Relaxed structures from a DFT study of Sb substituting for Si at the coincidence interface of tetragonal MoSi2(110) with N-terminated wurtzite AlN(000-1)

They can include metastable forms and reference structures, such as a clean host or a free molecule. Learned potentials proposed many of the starting structures, and made any amorphous part.

A periodic cell (Al36Mo27N36SbSi53), relaxed in r2SCAN with the first 30 atoms held:
153
Lattice="9.0347 0 0 4.4959 7.8367 0 1.1527 0.6486 26.192" pbc="T T T"
N 10.333 1.207 21.511
N 4.281 1.218 21.628
N 7.326 1.229 21.636
N 5.795 3.817 21.647
N 8.833 3.816 21.558
N 11.825 3.796 21.621
N 13.349 6.432 21.631
N 7.306 6.453 21.562
N 10.301 6.428 21.676
Al 10.304 2.911 22.219
Al 7.253 8.177 22.232
Al 4.296 2.95 22.343
Al 7.338 2.995 22.297
Al 8.756 5.531 22.294
Al 5.85 5.563 22.297
Al 11.84 5.551 22.33
Al 10.307 8.196 22.339
Al 13.354 8.193 22.272
Si 12.154 7.495 24.739
Mo 9.971 0.997 24.803
Si 7.702 2.291 24.816
Si 9.954 3.616 24.793
Mo 7.682 4.904 24.838
Si 5.426 6.222 24.814
Si 9.951 6.218 24.806
Si 7.698 7.517 24.796
Si 3.211 2.314 24.908
Si 5.39 3.575 24.898
Mo 12.213 4.898 24.947
Mo 5.437 1.001 24.951
Si 7.65 4.904 0.837
Si 12.19 7.534 0.816
Si 0.88 0.984 0.872
Si 5.409 0.987 0.876
Mo 3.149 2.297 0.948
Mo 7.67 2.3 0.88
Si 5.419 3.612 0.876
Si 9.929 3.612 0.873
Si 3.137 4.91 0.873
Mo 5.401 6.218 0.879
Mo 9.922 6.221 0.906
Si 7.663 7.524 0.875
Mo 8.8 0.337 3.135
Si 2.028 1.648 3.142
Si 6.552 1.65 3.126
Si 4.272 2.948 3.145
Si 8.78 2.945 3.123
Mo 6.535 4.259 3.143
Si 4.285 5.574 3.123
Si 8.798 5.569 3.123
Si 6.514 6.86 3.128
Si 11.032 6.863 3.118
Mo 4.284 0.34 3.156
Mo 11.051 4.256 3.152
Si 0.883 0.983 5.385
Si 5.393 0.981 5.393
Mo 3.147 2.305 5.404
Mo 7.668 2.288 5.386
Si 5.42 3.614 5.39
Si 9.926 3.608 5.369
Si 3.134 4.905 5.372
Si 7.642 4.9 5.404
Mo 5.395 6.224 5.394
Mo 9.913 6.206 5.396
Si 7.662 7.526 5.376
Si 12.178 7.525 5.377
Mo 4.278 0.333 7.633
Mo 8.797 0.337 7.646
Si 2.032 1.638 7.638
Si 6.565 1.659 7.617
Si 8.77 2.943 7.635
Mo 6.535 4.257 7.631
Mo 11.046 4.255 7.639
Si 4.295 5.559 7.633
Si 11.026 6.862 7.628
Si 4.289 2.938 7.665
Si 8.764 5.584 7.654
Si 6.513 6.865 7.675
Si 5.373 1.093 9.727
Si 9.837 3.731 9.757
Si 3.221 4.771 9.755
Si 0.94 0.967 9.861
Mo 3.153 2.257 9.89
Mo 7.685 2.33 9.877
Mo 5.367 6.169 9.864
Mo 9.866 6.245 9.887
Si 12.152 7.507 9.854
Si 7.607 4.933 9.95
Si 7.674 7.454 10.132
Si 5.443 3.574 10.177
Mo 10.336 2.769 11.919
Mo 11.86 5.753 11.936
Mo 8.829 0.354 12.041
Si 2.351 0.45 12.22
Sb 6.063 0.365 12.157
Si 3.833 3.408 12.204
Si 9.408 5.119 12.232
Si 7.878 2.701 12.315
Si 5.301 5.886 12.288
N 4.293 2.982 13.939
N 8.868 5.542 13.947
N 7.337 2.957 13.999
N 5.823 5.571 13.961
N 7.327 8.18 13.967
N 10.363 2.937 14.138
N 11.83 5.582 14.143
N 8.835 0.351 14.201
N 10.296 8.186 14.264
Al 5.812 3.825 14.599
Al 7.359 6.424 14.583
Al 1.308 1.216 14.711
Al 4.284 1.26 14.669
Al 8.868 3.814 14.694
Al 2.79 3.854 14.703
Al 10.34 6.42 14.744
Al 4.281 6.451 14.723
Al 7.346 1.216 14.768
N 4.3 1.238 16.549
N 5.816 3.824 16.491
N 7.325 6.431 16.481
N 1.315 1.204 16.588
N 7.322 1.231 16.623
N 2.817 3.835 16.584
N 8.816 3.833 16.561
N 4.31 6.428 16.597
N 10.318 6.434 16.612
Al 4.314 2.967 17.212
Al 7.309 2.969 17.22
Al 10.342 2.956 17.189
Al 5.82 5.56 17.184
Al 8.814 5.569 17.214
Al 11.833 5.567 17.244
Al 7.315 8.169 17.184
Al 10.301 8.187 17.224
Al 13.331 8.174 17.217
N 4.313 2.956 19.089
N 7.304 2.961 19.092
N 10.332 2.96 19.057
N 5.809 5.554 19.069
N 8.816 5.569 19.081
N 11.823 5.567 19.126
N 7.316 8.169 19.051
N 10.307 8.177 19.113
N 13.313 8.17 19.088
Al 1.302 1.209 19.656
Al 4.305 1.215 19.743
Al 7.321 1.216 19.75
Al 2.798 3.818 19.738
Al 8.826 3.824 19.7
Al 4.306 6.434 19.747
Al 7.31 6.438 19.706
Al 5.806 3.825 19.756
Al 10.313 6.437 19.778

A periodic cell (Al36Mo27N36SbSi53), relaxed in r2SCAN with the first 30 atoms held:
153
Lattice="9.0347 0 0 4.4959 7.8367 0 1.1527 0.6486 26.192" pbc="T T T"
N 10.333 1.207 21.511
N 4.281 1.218 21.628
N 7.326 1.229 21.636
N 5.795 3.817 21.647
N 8.833 3.816 21.558
N 11.825 3.796 21.621
N 13.349 6.432 21.631
N 7.306 6.453 21.562
N 10.301 6.428 21.676
Al 10.304 2.911 22.219
Al 7.253 8.177 22.232
Al 4.296 2.95 22.343
Al 7.338 2.995 22.297
Al 8.756 5.531 22.294
Al 5.85 5.563 22.297
Al 11.84 5.551 22.33
Al 10.307 8.196 22.339
Al 13.354 8.193 22.272
Si 12.154 7.495 24.739
Mo 9.971 0.997 24.803
Si 7.702 2.291 24.816
Si 9.954 3.616 24.793
Mo 7.682 4.904 24.838
Si 5.426 6.222 24.814
Si 9.951 6.218 24.806
Si 7.698 7.517 24.796
Si 3.211 2.314 24.908
Si 5.39 3.575 24.898
Mo 12.213 4.898 24.947
Mo 5.437 1.001 24.951
Si 7.655 4.907 0.839
Si 12.195 7.537 0.816
Si 0.886 0.986 0.873
Si 5.414 0.99 0.876
Mo 3.154 2.3 0.948
Mo 7.676 2.303 0.88
Si 5.424 3.615 0.875
Si 9.933 3.615 0.874
Si 3.141 4.912 0.873
Mo 5.407 6.221 0.879
Mo 9.928 6.224 0.906
Si 7.668 7.527 0.875
Mo 8.81 0.343 3.136
Si 2.039 1.654 3.141
Si 6.564 1.657 3.125
Si 8.79 2.95 3.128
Si 4.284 2.954 3.148
Mo 6.546 4.264 3.143
Si 4.293 5.578 3.12
Si 8.809 5.575 3.122
Si 6.526 6.867 3.13
Si 11.043 6.869 3.12
Mo 4.296 0.345 3.157
Mo 11.061 4.263 3.153
Si 0.894 0.993 5.381
Si 5.416 0.993 5.376
Mo 3.163 2.314 5.401
Mo 7.681 2.296 5.396
Si 5.437 3.62 5.409
Si 9.941 3.615 5.375
Si 3.149 4.913 5.37
Si 7.659 4.906 5.389
Mo 5.407 6.231 5.386
Mo 9.929 6.213 5.399
Si 7.684 7.538 5.396
Si 12.19 7.535 5.385
Mo 8.816 0.347 7.649
Mo 4.3 0.35 7.628
Si 2.049 1.655 7.631
Si 8.779 2.958 7.64
Mo 6.543 4.261 7.634
Mo 11.065 4.261 7.64
Si 4.306 5.575 7.634
Si 6.51 6.861 7.614
Si 11.042 6.882 7.637
Si 6.562 1.655 7.683
Si 4.315 2.934 7.66
Si 8.788 5.58 7.662
Si 7.709 7.424 9.717
Si 9.852 3.748 9.762
Si 3.233 4.793 9.752
Si 0.919 1.012 9.857
Mo 3.209 2.27 9.898
Mo 7.71 2.35 9.881
Mo 5.393 6.192 9.867
Mo 9.922 6.256 9.879
Si 12.127 7.558 9.862
Si 5.473 3.587 9.962
Si 5.405 1.061 10.178
Si 7.643 4.949 10.182
Mo 10.278 2.769 11.936
Mo 11.789 5.76 11.923
Mo 8.797 0.31 12.043
Sb 2.521 0.301 12.139
Si 3.755 3.419 12.199
Si 9.292 5.12 12.229
Si 7.813 2.606 12.318
Si 5.227 5.744 12.282
Si 10.741 8.077 12.256
N 4.253 2.969 13.923
N 7.294 2.935 13.993
N 5.78 5.543 13.97
N 8.808 5.527 13.965
N 10.275 8.181 14.004
N 10.317 2.914 14.142
N 11.786 5.57 14.138
N 7.304 8.163 14.244
N 13.322 8.16 14.2
Al 5.773 3.801 14.602
Al 4.305 1.249 14.666
Al 7.314 1.181 14.707
Al 2.745 3.836 14.698
Al 8.827 3.796 14.69
Al 4.248 6.426 14.724
Al 7.308 6.383 14.661
Al 10.293 6.43 14.682
Al 1.271 1.209 14.771
N 4.319 1.228 16.546
N 5.791 3.812 16.492
N 7.293 6.397 16.538
N 1.281 1.202 16.635
N 7.29 1.208 16.576
N 2.792 3.821 16.581
N 8.793 3.82 16.561
N 4.287 6.413 16.598
N 10.287 6.444 16.567
Al 7.286 2.949 17.204
Al 4.295 2.955 17.212
Al 10.316 2.953 17.203
Al 5.788 5.54 17.207
Al 8.8 5.557 17.215
Al 11.801 5.561 17.224
Al 7.305 8.161 17.169
Al 10.291 8.175 17.238
Al 13.299 8.161 17.216
N 7.309 8.166 19.046
N 7.292 2.949 19.082
N 4.3 2.95 19.089
N 10.32 2.958 19.067
N 5.792 5.546 19.085
N 8.811 5.563 19.082
N 11.806 5.563 19.112
N 10.3 8.169 19.118
N 13.295 8.163 19.088
Al 1.292 1.202 19.65
Al 4.294 1.21 19.743
Al 2.787 3.816 19.738
Al 8.813 3.819 19.7
Al 4.289 6.428 19.747
Al 7.301 6.435 19.701
Al 7.312 1.212 19.754
Al 5.795 3.816 19.757
Al 10.303 6.43 19.782

A periodic cell (Al36Mo27N36SbSi53), relaxed in r2SCAN with the first 30 atoms held:
153
Lattice="9.0347 0 0 4.4959 7.8367 0 1.1527 0.6486 26.192" pbc="T T T"
N 10.333 1.207 21.511
N 4.281 1.218 21.628
N 7.326 1.229 21.636
N 5.795 3.817 21.647
N 8.833 3.816 21.558
N 11.825 3.796 21.621
N 13.349 6.432 21.631
N 7.306 6.453 21.562
N 10.301 6.428 21.676
Al 10.304 2.911 22.219
Al 7.253 8.177 22.232
Al 4.296 2.95 22.343
Al 7.338 2.995 22.297
Al 8.756 5.531 22.294
Al 5.85 5.563 22.297
Al 11.84 5.551 22.33
Al 10.307 8.196 22.339
Al 13.354 8.193 22.272
Si 12.154 7.495 24.739
Mo 9.971 0.997 24.803
Si 7.702 2.291 24.816
Si 9.954 3.616 24.793
Mo 7.682 4.904 24.838
Si 5.426 6.222 24.814
Si 9.951 6.218 24.806
Si 7.698 7.517 24.796
Si 3.211 2.314 24.908
Si 5.39 3.575 24.898
Mo 12.213 4.898 24.947
Mo 5.437 1.001 24.951
Si 7.654 4.905 0.838
Si 12.195 7.536 0.816
Si 0.885 0.985 0.872
Si 5.413 0.988 0.877
Mo 3.154 2.299 0.948
Mo 7.674 2.301 0.879
Si 5.423 3.613 0.875
Si 9.932 3.613 0.873
Si 3.141 4.911 0.872
Mo 5.406 6.22 0.879
Mo 9.927 6.223 0.906
Si 7.668 7.525 0.877
Mo 8.81 0.341 3.135
Si 2.038 1.65 3.143
Si 6.56 1.652 3.129
Si 4.281 2.95 3.145
Si 8.787 2.946 3.125
Mo 6.544 4.262 3.14
Si 4.294 5.577 3.122
Si 8.807 5.573 3.12
Si 6.526 6.865 3.131
Si 11.043 6.868 3.116
Mo 4.294 0.342 3.161
Mo 11.059 4.26 3.152
Si 0.895 0.987 5.384
Si 5.408 0.987 5.401
Mo 3.161 2.309 5.404
Mo 7.675 2.293 5.392
Si 5.429 3.613 5.389
Si 9.939 3.609 5.364
Si 3.15 4.91 5.366
Si 7.654 4.905 5.386
Mo 5.409 6.227 5.39
Mo 9.929 6.211 5.394
Si 7.682 7.535 5.407
Si 12.191 7.534 5.377
Mo 8.816 0.347 7.644
Si 2.054 1.644 7.637
Si 8.783 2.945 7.62
Mo 11.069 4.249 7.627
Mo 6.541 4.256 7.627
Si 4.303 5.572 7.618
Si 8.792 5.587 7.621
Si 11.049 6.886 7.618
Mo 4.287 0.349 7.664
Si 6.556 1.647 7.687
Si 4.31 2.922 7.676
Si 6.525 6.879 7.665
Si 9.875 3.711 9.733
Si 3.232 4.79 9.736
Si 7.606 4.945 9.841
Mo 9.933 6.262 9.791
Si 0.943 0.976 9.865
Mo 3.205 2.257 9.945
Mo 7.716 2.343 9.873
Mo 5.372 6.175 9.859
Si 12.136 7.554 9.854
Si 5.481 3.576 10.022
Si 7.698 7.469 10.022
Si 5.418 1.037 10.167
Mo 10.274 2.727 11.922
Mo 11.84 5.78 11.914
Mo 8.826 0.311 12.04
Si 2.349 0.419 12.194
Si 3.739 3.416 12.2
Sb 9.126 5.195 12.162
Si 7.753 2.537 12.324
Si 5.31 5.839 12.28
Si 10.777 8.104 12.271
N 4.258 2.982 13.912
N 7.303 2.932 14.008
N 5.797 5.553 13.973
N 7.307 8.165 13.955
N 10.296 8.181 14.012
N 10.312 2.93 14.134
N 11.794 5.58 14.127
N 8.813 5.552 14.217
N 13.327 8.158 14.21
Al 4.29 1.239 14.586
Al 5.781 3.808 14.6
Al 1.294 1.21 14.703
Al 7.324 1.184 14.727
Al 2.746 3.847 14.691
Al 4.256 6.424 14.722
Al 7.288 6.44 14.663
Al 10.33 6.449 14.746
Al 8.825 3.781 14.756
N 4.304 1.219 16.488
N 5.797 3.818 16.491
N 7.282 6.436 16.538
N 1.302 1.201 16.584
N 7.294 1.215 16.588
N 2.793 3.829 16.574
N 8.794 3.811 16.608
N 4.29 6.414 16.596
N 10.31 6.455 16.611
Al 7.283 2.95 17.224
Al 10.328 2.946 17.202
Al 4.295 2.951 17.187
Al 5.791 5.549 17.207
Al 8.799 5.57 17.207
Al 11.814 5.563 17.244
Al 7.307 8.178 17.184
Al 10.287 8.189 17.238
Al 13.314 8.165 17.202
N 7.312 8.174 19.05
N 4.302 2.948 19.071
N 7.291 2.951 19.094
N 10.326 2.955 19.065
N 5.795 5.548 19.084
N 8.81 5.568 19.079
N 11.812 5.563 19.124
N 10.298 8.178 19.117
N 13.303 8.167 19.078
Al 1.293 1.205 19.657
Al 4.296 1.216 19.748
Al 2.792 3.814 19.738
Al 8.816 3.822 19.697
Al 4.294 6.433 19.749
Al 7.303 6.438 19.703
Al 7.315 1.212 19.755
Al 5.793 3.817 19.757
Al 10.303 6.433 19.78

A periodic cell (Al36Mo27N36SbSi53), relaxed in r2SCAN with the first 30 atoms held:
153
Lattice="9.0347 0 0 4.4959 7.8367 0 1.1527 0.6486 26.192" pbc="T T T"
N 10.333 1.207 21.511
N 4.281 1.218 21.628
N 7.326 1.229 21.636
N 5.795 3.817 21.647
N 8.833 3.816 21.558
N 11.825 3.796 21.621
N 13.349 6.432 21.631
N 7.306 6.453 21.562
N 10.301 6.428 21.676
Al 10.304 2.911 22.219
Al 7.253 8.177 22.232
Al 4.296 2.95 22.343
Al 7.338 2.995 22.297
Al 8.756 5.531 22.294
Al 5.85 5.563 22.297
Al 11.84 5.551 22.33
Al 10.307 8.196 22.339
Al 13.354 8.193 22.272
Si 12.154 7.495 24.739
Mo 9.971 0.997 24.803
Si 7.702 2.291 24.816
Si 9.954 3.616 24.793
Mo 7.682 4.904 24.838
Si 5.426 6.222 24.814
Si 9.951 6.218 24.806
Si 7.698 7.517 24.796
Si 3.211 2.314 24.908
Si 5.39 3.575 24.898
Mo 12.213 4.898 24.947
Mo 5.437 1.001 24.951
Si 7.651 4.905 0.838
Si 12.191 7.535 0.816
Si 0.881 0.984 0.872
Si 5.41 0.988 0.877
Mo 3.15 2.298 0.948
Mo 7.671 2.301 0.88
Si 5.42 3.613 0.875
Si 9.929 3.612 0.872
Si 3.138 4.911 0.873
Mo 5.403 6.219 0.879
Mo 9.924 6.222 0.907
Si 7.664 7.525 0.877
Mo 8.801 0.339 3.136
Si 2.03 1.649 3.138
Si 6.553 1.651 3.128
Si 4.275 2.949 3.144
Si 8.78 2.945 3.126
Mo 6.538 4.261 3.141
Si 4.288 5.576 3.121
Si 8.802 5.573 3.12
Si 6.519 6.864 3.132
Si 11.034 6.866 3.12
Mo 4.287 0.342 3.161
Mo 11.053 4.259 3.152
Si 0.883 0.983 5.38
Si 5.397 0.982 5.405
Mo 3.148 2.307 5.4
Mo 7.667 2.291 5.392
Si 5.426 3.615 5.389
Si 9.926 3.61 5.367
Si 3.137 4.911 5.363
Si 7.651 4.907 5.384
Mo 5.402 6.225 5.392
Mo 9.917 6.21 5.4
Si 7.671 7.531 5.404
Si 12.178 7.53 5.383
Mo 8.798 0.336 7.644
Si 2.027 1.634 7.623
Si 4.286 2.928 7.625
Si 8.774 2.945 7.621
Mo 6.538 4.261 7.626
Mo 11.044 4.265 7.628
Si 4.293 5.572 7.616
Si 11.023 6.873 7.636
Mo 4.291 0.333 7.668
Si 6.552 1.639 7.671
Si 8.77 5.594 7.672
Si 6.521 6.871 7.679
Si 9.842 3.733 9.743
Si 3.197 4.813 9.731
Mo 3.143 2.251 9.809
Si 5.474 3.571 9.828
Si 0.933 0.967 9.858
Mo 7.708 2.345 9.87
Mo 5.361 6.175 9.859
Mo 9.87 6.256 9.935
Si 12.129 7.545 9.865
Si 7.598 4.941 10.015
Si 5.385 1.049 10.061
Si 7.663 7.475 10.114
Mo 10.289 2.746 11.913
Mo 11.867 5.801 11.927
Mo 8.797 0.363 12.044
Sb 3.998 3.346 12.148
Si 2.324 0.401 12.236
Si 9.415 5.131 12.232
Si 10.73 8.079 12.225
Si 7.794 2.661 12.303
Si 5.384 5.987 12.297
N 8.855 5.537 13.94
N 5.791 0.346 13.989
N 7.313 2.966 13.998
N 5.819 5.576 13.979
N 7.314 8.171 13.981
N 10.357 2.936 14.129
N 11.837 5.57 14.136
N 8.827 0.351 14.211
N 4.294 2.963 14.196
Al 7.355 6.419 14.6
Al 1.301 1.22 14.717
Al 4.304 1.203 14.669
Al 7.314 1.207 14.699
Al 5.826 3.842 14.671
Al 8.859 3.805 14.679
Al 4.277 6.449 14.729
Al 10.341 6.435 14.668
Al 2.764 3.855 14.762
N 4.316 1.204 16.544
N 5.824 3.836 16.541
N 7.319 6.427 16.49
N 1.313 1.205 16.593
N 7.297 1.223 16.573
N 2.798 3.838 16.624
N 8.812 3.828 16.553
N 4.307 6.424 16.601
N 10.315 6.45 16.556
Al 4.311 2.954 17.202
Al 7.311 2.958 17.218
Al 10.328 2.953 17.205
Al 5.817 5.567 17.209
Al 8.819 5.57 17.196
Al 11.822 5.577 17.241
Al 7.314 8.164 17.187
Al 10.304 8.176 17.236
Al 13.317 8.177 17.197
N 4.31 2.949 19.085
N 7.306 2.953 19.09
N 10.326 2.957 19.067
N 5.806 5.558 19.085
N 8.819 5.569 19.069
N 11.817 5.571 19.123
N 7.313 8.169 19.052
N 10.308 8.173 19.116
N 13.306 8.172 19.074
Al 1.297 1.206 19.656
Al 4.303 1.214 19.745
Al 2.797 3.817 19.735
Al 8.822 3.825 19.701
Al 4.3 6.438 19.747
Al 7.312 6.438 19.706
Al 7.321 1.215 19.754
Al 5.803 3.821 19.753
Al 10.31 6.434 19.784

A periodic cell (Al36Mo27N36SbSi53), relaxed in r2SCAN with the first 30 atoms held:
153
Lattice="9.0347 0 0 4.4959 7.8367 0 1.1527 0.6486 26.192" pbc="T T T"
N 10.333 1.207 21.511
N 4.281 1.218 21.628
N 7.326 1.229 21.636
N 5.795 3.817 21.647
N 8.833 3.816 21.558
N 11.825 3.796 21.621
N 13.349 6.432 21.631
N 7.306 6.453 21.562
N 10.301 6.428 21.676
Al 10.304 2.911 22.219
Al 7.253 8.177 22.232
Al 4.296 2.95 22.343
Al 7.338 2.995 22.297
Al 8.756 5.531 22.294
Al 5.85 5.563 22.297
Al 11.84 5.551 22.33
Al 10.307 8.196 22.339
Al 13.354 8.193 22.272
Si 12.154 7.495 24.739
Mo 9.971 0.997 24.803
Si 7.702 2.291 24.816
Si 9.954 3.616 24.793
Mo 7.682 4.904 24.838
Si 5.426 6.222 24.814
Si 9.951 6.218 24.806
Si 7.698 7.517 24.796
Si 3.211 2.314 24.908
Si 5.39 3.575 24.898
Mo 12.213 4.898 24.947
Mo 5.437 1.001 24.951
Si 7.649 4.908 0.843
Si 12.189 7.538 0.82
Si 0.879 0.987 0.877
Si 5.407 0.99 0.882
Mo 7.669 2.304 0.884
Si 5.418 3.616 0.879
Si 9.927 3.616 0.876
Si 3.135 4.913 0.877
Mo 5.401 6.222 0.884
Mo 9.921 6.224 0.911
Si 7.663 7.528 0.88
Mo 3.148 2.301 0.952
Mo 8.798 0.345 3.143
Si 2.026 1.654 3.147
Si 6.55 1.657 3.136
Si 8.777 2.951 3.135
Mo 6.534 4.266 3.15
Si 4.284 5.582 3.129
Si 8.797 5.579 3.13
Si 6.516 6.87 3.142
Si 11.031 6.872 3.126
Mo 4.285 0.346 3.168
Si 4.271 2.955 3.153
Mo 11.048 4.265 3.16
Si 0.876 0.993 5.394
Si 5.395 0.992 5.403
Mo 3.142 2.312 5.406
Mo 7.661 2.3 5.403
Si 5.42 3.624 5.414
Si 9.919 3.615 5.381
Si 3.133 4.918 5.369
Si 7.642 4.914 5.393
Mo 5.394 6.236 5.4
Mo 9.91 6.217 5.416
Si 7.663 7.539 5.427
Si 12.173 7.54 5.395
Si 2.022 1.652 7.637
Si 4.276 2.927 7.631
Mo 6.503 4.255 7.628
Mo 11.046 4.26 7.636
Si 4.279 5.588 7.621
Mo 4.269 0.354 7.682
Mo 8.792 0.358 7.656
Si 6.54 1.652 7.695
Si 8.747 2.971 7.656
Si 8.773 5.598 7.673
Si 6.511 6.867 7.699
Si 11.017 6.89 7.658
Si 9.895 3.716 9.746
Si 3.196 4.827 9.737
Si 5.373 3.525 9.825
Si 0.921 0.997 9.876
Mo 3.181 2.285 9.933
Mo 7.701 2.325 9.905
Mo 5.302 6.22 9.869
Mo 9.936 6.278 9.894
Si 12.125 7.562 9.882
Si 7.686 7.582 9.989
Si 5.407 1.058 10.228
Sb 7.571 4.968 10.55
Mo 11.822 5.752 11.934
Mo 10.303 2.782 11.953
Mo 8.828 0.319 12.057
Si 2.342 0.472 12.186
Si 3.744 3.401 12.203
Si 5.258 5.874 12.313
Si 10.786 8.05 12.277
Si 7.855 2.559 12.358
Si 9.423 5.13 12.358
N 4.287 2.977 13.91
N 7.334 8.163 13.936
N 7.325 2.937 14.015
N 8.866 5.53 14.025
N 5.815 5.555 13.97
N 10.312 8.175 14.017
N 10.352 2.925 14.162
N 11.828 5.571 14.155
N 13.346 8.16 14.223
Al 4.311 1.237 14.583
Al 5.803 3.808 14.596
Al 7.344 6.42 14.591
Al 1.321 1.199 14.707
Al 7.34 1.185 14.723
Al 2.784 3.839 14.707
Al 8.854 3.787 14.72
Al 4.281 6.429 14.743
Al 10.346 6.439 14.721
N 4.321 1.218 16.484
N 5.813 3.816 16.488
N 7.318 6.424 16.484
N 1.321 1.194 16.587
N 7.309 1.213 16.587
N 2.816 3.825 16.585
N 8.812 3.82 16.58
N 4.309 6.414 16.608
N 10.318 6.446 16.589
Al 4.315 2.947 17.192
Al 10.342 2.945 17.192
Al 7.303 2.951 17.212
Al 5.819 5.549 17.192
Al 8.815 5.566 17.204
Al 11.828 5.561 17.24
Al 7.327 8.165 17.168
Al 10.301 8.183 17.228
Al 13.329 8.167 17.204
N 7.322 8.168 19.039
N 4.313 2.946 19.075
N 7.303 2.951 19.085
N 10.333 2.954 19.059
N 5.81 5.548 19.074
N 8.819 5.567 19.074
N 11.82 5.563 19.122
N 10.307 8.174 19.11
N 13.312 8.167 19.079
Al 1.304 1.203 19.653
Al 4.305 1.212 19.745
Al 2.8 3.812 19.735
Al 8.825 3.82 19.696
Al 4.304 6.431 19.745
Al 7.312 6.436 19.703
Al 7.323 1.212 19.752
Al 5.804 3.817 19.753
Al 10.312 6.432 19.78

A periodic cell (Al36Mo27N36SbSi53), relaxed in r2SCAN with the first 30 atoms held:
153
Lattice="9.0347 0 0 4.4959 7.8367 0 1.1527 0.6486 26.192" pbc="T T T"
N 10.333 1.207 21.511
N 4.281 1.218 21.628
N 7.326 1.229 21.636
N 5.795 3.817 21.647
N 8.833 3.816 21.558
N 11.825 3.796 21.621
N 13.349 6.432 21.631
N 7.306 6.453 21.562
N 10.301 6.428 21.676
Al 10.304 2.911 22.219
Al 7.253 8.177 22.232
Al 4.296 2.95 22.343
Al 7.338 2.995 22.297
Al 8.756 5.531 22.294
Al 5.85 5.563 22.297
Al 11.84 5.551 22.33
Al 10.307 8.196 22.339
Al 13.354 8.193 22.272
Si 12.154 7.495 24.739
Mo 9.971 0.997 24.803
Si 7.702 2.291 24.816
Si 9.954 3.616 24.793
Mo 7.682 4.904 24.838
Si 5.426 6.222 24.814
Si 9.951 6.218 24.806
Si 7.698 7.517 24.796
Si 3.211 2.314 24.908
Si 5.39 3.575 24.898
Mo 12.213 4.898 24.947
Mo 5.437 1.001 24.951
Si 7.656 4.903 0.841
Si 12.197 7.533 0.82
Si 0.888 0.982 0.876
Si 5.415 0.985 0.88
Mo 7.676 2.299 0.884
Si 5.425 3.61 0.88
Si 9.935 3.611 0.877
Si 3.143 4.908 0.875
Mo 5.409 6.217 0.884
Mo 9.93 6.22 0.911
Si 7.67 7.523 0.882
Mo 3.156 2.296 0.952
Mo 8.813 0.334 3.143
Si 2.042 1.645 3.148
Si 6.564 1.646 3.138
Si 8.791 2.941 3.132
Mo 6.548 4.256 3.149
Si 4.299 5.571 3.13
Si 8.812 5.567 3.128
Si 6.53 6.859 3.139
Si 11.047 6.863 3.124
Mo 4.297 0.338 3.169
Si 4.285 2.944 3.153
Mo 11.065 4.253 3.16
Si 0.902 0.977 5.396
Si 5.417 0.978 5.425
Mo 3.168 2.3 5.42
Mo 7.684 2.282 5.401
Si 5.439 3.605 5.396
Si 9.944 3.601 5.369
Si 3.158 4.904 5.378
Si 7.661 4.896 5.409
Mo 5.418 6.218 5.402
Mo 9.936 6.206 5.402
Si 7.686 7.526 5.406
Si 12.199 7.524 5.392
Si 8.799 2.929 7.623
Mo 6.577 4.262 7.628
Mo 11.07 4.253 7.635
Si 4.33 5.547 7.649
Si 8.806 5.589 7.627
Si 11.056 6.865 7.636
Mo 4.311 0.329 7.688
Mo 8.823 0.326 7.655
Si 2.059 1.63 7.66
Si 6.568 1.648 7.704
Si 4.307 2.917 7.675
Si 6.54 6.868 7.686
Si 9.882 3.692 9.743
Si 3.177 4.811 9.74
Si 7.714 4.991 9.823
Si 0.949 0.958 9.883
Mo 3.144 2.236 9.91
Mo 7.781 2.298 9.88
Mo 5.381 6.195 9.886
Mo 9.899 6.224 9.92
Si 12.155 7.52 9.874
Si 5.399 0.927 10.031
Si 7.678 7.456 10.177
Sb 5.518 3.556 10.502
Mo 10.303 2.771 11.936
Mo 11.834 5.742 11.953
Mo 8.794 0.353 12.058
Si 2.305 0.455 12.24
Si 9.4 5.142 12.239
Si 10.74 8.03 12.22
Si 7.844 2.614 12.339
Si 3.7 3.392 12.324
Si 5.268 5.952 12.324
N 8.82 5.541 13.942
N 5.765 0.35 13.974
N 4.237 2.986 13.995
N 7.287 2.957 13.996
N 5.785 5.573 13.981
N 7.285 8.174 13.979
N 10.322 2.94 14.158
N 11.802 5.575 14.165
N 13.3 8.18 14.222
Al 4.274 1.235 14.608
Al 5.772 3.829 14.609
Al 7.321 6.422 14.593
Al 1.273 1.218 14.723
Al 7.289 1.2 14.7
Al 8.822 3.815 14.689
Al 4.248 6.446 14.745
Al 10.302 6.443 14.671
Al 2.735 3.858 14.757
N 4.295 1.223 16.499
N 5.788 3.827 16.496
N 7.296 6.429 16.485
N 1.291 1.206 16.596
N 7.277 1.223 16.572
N 2.784 3.835 16.615
N 8.787 3.833 16.559
N 4.285 6.425 16.61
N 10.288 6.454 16.559
Al 4.292 2.955 17.201
Al 7.281 2.961 17.205
Al 10.308 2.955 17.2
Al 5.796 5.559 17.194
Al 8.794 5.574 17.198
Al 11.798 5.578 17.239
Al 7.299 8.171 17.171
Al 10.277 8.185 17.223
Al 13.297 8.178 17.202
N 7.306 8.171 19.041
N 4.3 2.95 19.081
N 7.29 2.956 19.081
N 10.315 2.959 19.064
N 5.796 5.554 19.076
N 8.807 5.571 19.07
N 11.804 5.571 19.121
N 10.294 8.176 19.107
N 13.295 8.173 19.078
Al 1.289 1.207 19.653
Al 4.292 1.214 19.745
Al 2.786 3.818 19.734
Al 8.81 3.825 19.698
Al 4.29 6.436 19.744
Al 7.3 6.44 19.703
Al 7.309 1.216 19.751
Al 5.793 3.822 19.753
Al 10.299 6.437 19.781
